Simulation summary

When a Zn atom (bonded to 4 O; 3.88 Å from the defect) at an O vacancy (charge 0; the missing O was bonded to 2 In and 1 Ga; nearest metals In at 1.6 Å, Ga at 1.7 Å, In at 2.2 Å, In at 3.1 Å and Zn at 3.5 Å) in amorphous indium gallium zinc oxide with an atomic ratio of In:Ga:Zn = 3:1:1 is calculated with LAK on r2SCAN geometries (remark: such values missed their lab check; a learned potential made the glass), the quadrupole coupling C_Q of ⁶⁷Zn is 22.3 MHz.
When an N dangling bond (backed by two Si and one Ga) with added F near the interface of Si3N4 on the polar faces of Al0.25Ga0.75N (1.1 Å into the amorphous Si3N4 from interface 1, the metal face, (0001), of Al0.25Ga0.75N against Si3N4) is calculated with r2SCAN meta-GGA (remark: one site in one model; one charge is only metastable; the glass itself may hold the carrier; a lower structure may be missing; the passivant doesn't stay bonded at the defect; the defect moves or rebonds away from this site; the carrier is trapped on other atoms nearby; the same calculation in HSE06 missed its lab check), the transition level above valence band of Al0.25Ga0.75N (+1/-1) is 0.49 eV.
We ran HSE06 on r2SCAN geometries on an O atom (bonded to 1 In, 1 Ga and 1 Zn; 3.05 Å from the defect) at interstitial H (charge -1; as a hydroxyl; nearest metals Zn at 2.4 Å, In at 2.5 Å, Zn at 2.6 Å, Zn at 3.0 Å and In at 3.0 Å) in amorphous indium gallium zinc oxide with an atomic ratio of In:Ga:Zn = 2:1:2 (remark: such values missed their lab check; a learned potential made the glass; it may ionize in a larger cell; metals trap two of the electrons, and in HSE06 such forms are almost never as stable as charge +1; includes a lasting rearrangement of the glass) and found that its quadrupole coupling C_Q of ¹⁷O is 5.34 MHz.
When substitutional Be on the B site adjacent to a vacant N site in h-boron nitride in P63/mmc (at the measured lattice, charge -1, spin 1/2, about C2v symmetry, nucleus: B with 3 N at 1.40 to 1.46 Å, 2.59 Å from the atom with the most spin, mean of 2 alike) is calculated with HSE06 hybrid DFT (remark: in a test radical the isotropic part was over 25% off the all-electron value), the principal ¹¹B hyperfine value (smallest in size) is -0.16 MHz, the principal ¹¹B hyperfine value (middle in size) is 1.07 MHz, the principal ¹¹B hyperfine value (largest in size) is 4.32 MHz and the core-polarization part of the isotropic ¹¹B hyperfine coupling is -2.32 MHz.
When Si(100)-p(2×2) + 5.1 HBr/nm², adsorbed on the bare buckled-dimer surface (in-plane supercell area: 1.18 nm2) is calculated with HSE06//r2SCAN+rVV10 (remark: a rebuilt layer, which a real surface needn't reach; r2SCAN+rVV10 missed its lab check on level shifts), the highest occupied level of the slab's upper half (relative to vacuum) is -6.20 eV and the lowest unoccupied level of the slab's upper half (relative to vacuum) is -4.22 eV.
We ran r2SCAN meta-GGA on cubic indium monoarsenide in F-43m (pure shear stress on the (111) plane in the [1-10] direction) and found that its volume change (at 21% shear strain) is -1.4 %, its volume change (at 24.5% shear strain) is -2.0 %, its volume change (at 28% shear strain) is -2.7 %, its volume change (at 31.5% shear strain) is -3.5 %, its volume change (at 35% shear strain) is -4.6 % and its volume change (at 38.5% shear strain) is -5.8 %.
When substitutional Ag on the Ge site in rutile germanium(IV) oxide (N↑ − N↓ equivalent to 2 μB at q = -1 and 1 μB at q = -2) is calculated with HISS + one-dimensional multiphonon theory with HSE06 coupling (remark: the carrier changes its orbital on the way; from an extrapolated curve; such values missed their lab check badly, and real capture can be far faster), the direct multiphonon capture cross-section at 300 K (electron capture at charge -1) is 7.1e-17 cm².
We ran LAK on r2SCAN geometries on an O atom (bonded to 2 In and 2 Zn; 3.80 Å from the defect) at an O vacancy (charge +2; the missing O was bonded to 3 In and 1 Zn; nearest metals Zn at 2.2 Å, In at 2.4 Å, In at 2.5 Å, In at 2.6 Å and In at 3.0 Å) in amorphous indium gallium zinc oxide with an atomic ratio of In:Ga:Zn = 5:1:3 (remark: such values missed their lab check; a learned potential made the glass; the sign means little, as η is near 1) and found that its quadrupole coupling C_Q of ¹⁷O is 2.36 MHz.
We ran LAK on r2SCAN geometries on an In atom (neighbours O at 2.05, 2.20 and 2.20 Å; nearest metal Zn at 2.90 Å; 2.78 Å from the defect) with the most spin in its sphere at an O vacancy holding one H (charge 0; as H on metal; the missing O was bonded to 3 In and 1 Ga; nearest metals Ga at 1.8 Å, In at 2.3 Å, In at 2.5 Å, In at 2.8 Å and In at 3.5 Å) in amorphous In-Ga-Zn oxide (In:Ga:Zn = 10:1:1) (remark: not checked against measurements; a learned potential made the glass; it may ionize in a larger cell; the isotropic part lacks core polarization; this form is never the stable one in HSE06) and found that its isotropic ¹¹⁵In hyperfine coupling is 7065 MHz, its principal ¹¹⁵In hyperfine value (smallest in size) is 6966 MHz, its principal ¹¹⁵In hyperfine value (middle in size) is 6968 MHz and its principal ¹¹⁵In hyperfine value (largest in size) is 7263 MHz.
When substitutional Ge on the Y site adjacent to substitutional Hf on the Y site in cubic yttrium sesquioxide in Ia-3 (charge -1, spin 1/2, on the Y site with 6 O at a mean 2.28 Å and the Y site with 6 O at a mean 2.28 Å, about C1 symmetry, nucleus: O with 3 Y at 2.18 to 2.24 Å, 2.95 Å from the atom with the most spin) is calculated with DD-PBE0 on HSE06 geometries, the isotropic ¹⁷O hyperfine coupling a is -9.95 MHz, the axial ¹⁷O hyperfine coupling b (A∥ = a + 2b) is -2.75 MHz, the quadrupole coupling eQVzz/h of ¹⁷O is -0.95 MHz and the net spin on the atom (in its Voronoi cell) is 0.023 electrons.
We ran harmonic transition-state theory on optB88-vdW//rev-vdW-DF2 on *(CH3)2NNH2 → *CH3N(CH2)NH2 + *H on N(CH3)2*-precovered Mo(110), 4.5 N(CH3)2* nm⁻² (periodic surface cell of 1.12 square nanometres) (remark: the same calculation in rev-vdW-DF2 missed its lab check on clean surfaces' barriers; the barrier may be too high, as the path starts above the reactants' lowest state; the layer rearranges into a higher form than its reference, and a lower one may exist; may be too fast, as any rise to the separated fragments isn't counted) and found that its log10 of the reaction probability per collision from the gas (300 °C, if the layer doesn't block it) is -7.9.
We ran r2SCAN+rVV10 on the reaction OH* + N2H4 → NHNH2* + H2O (surface group's replacement) on hydroxylated wurtzite ZnO(0001) surface with a bridging OH density of 5.6 nm⁻² (1.08 nm² simulation cell) (remark: the polar slab has an unscreened field; the product isn't quite the equation's) and found that its zero-point correction to the reaction energy (from the separated reactants to the separated products) is -0.08 eV.
When Ge on Al's site next to Si on Al's site in alpha-Al2O3 in R-3c (charge -1, spin 1/2, about C3 symmetry, nucleus: O with 1 Si at 1.77 Å and 2 Al at 1.81 to 1.84 Å, 2.77 Å from the atom with the most spin, mean of 3 alike) is calculated with HSE06 hybrid DFT (remark: this charge is never the stable one), the principal ¹⁷O hyperfine value (smallest in size) is -23.9 MHz, the principal ¹⁷O hyperfine value (middle in size) is -23.9 MHz, the principal ¹⁷O hyperfine value (largest in size) is -36.0 MHz and the core-polarization part of the isotropic ¹⁷O hyperfine coupling is 2.72 MHz.
When a C atom (in C2H3O2; bonded to 3 H and C) of reacted acetic acid (split into C2H3O2 (on Sn) and H (on O)) on clean rutile-SnO2(110) slab (surface concentration Γ = 0.78 nm⁻²) is calculated with r2SCAN+rVV10 (remark: other products may be lower), the bond length C-H is 1.09 Å, the bond length C-C is 1.49 Å and the height above the adsorbate-free surface's top heavy atom is 2.6 Å.
We ran PBEsol ΔSCF on r2SCAN+rVV10 geometries on a Si atom (bonded to 2 H and 2 N, and to 2 Ni of the surface) of intact adsorbed SiH2(NHtBu)2 on clean (010) face of orthorhombic NiSi (Pnma, shortest axis b) (surface concentration Γ = 0.44 nm⁻²) (remark: its lab check passed, but had no case like this; the thin slab distorts; the surface is metastable, as it has a lower form) and found that its core-level Si 2p3/2 binding energy (from the Fermi level, calibrated to one measured line) is 101.16 eV and its core-level Si 2p3/2 binding-energy shift (relative to the substrate's own line) is 1.40 eV.
We ran r2SCAN+rVV10 on the ligand transfer Cl* + Hdmae → dmae* + HCl (dmae = 2-dimethylaminoethoxide), which hands dmae to a top Hf atom (originally bonded to 4 O and 3 Cl) on chlorinated m-HfO2(-111), Cl areal density 9.2 × 10¹⁴ cm⁻² (in-plane supercell area: 1.31 nm2) (remark: a far lower form of the product probably exists; includes the strain of a crowded layer) and found that its length of the new O-Hf bond in the product is 2.21 Å.